Task: estimate the r2SCAN+rVV10 result for a surface O atom (bonded to 2 Hf, and to Hf of the adsorbate; level with the adsorbate-free surface's top heavy atom) beside the adsorbed product of the step Hf(NEtMe)4 → Hf(NEtMe)3* + NEtMe* on bare monoclinic HfO2(-111) (coverage 0.76 per nm²) (remark: the product may have lower forms).
Answer: shortest bond length O-Hf 2.08 Å, longest bond length O-Hf 2.21 Å and bond length O-Hf (to the adsorbate) 1.96 Å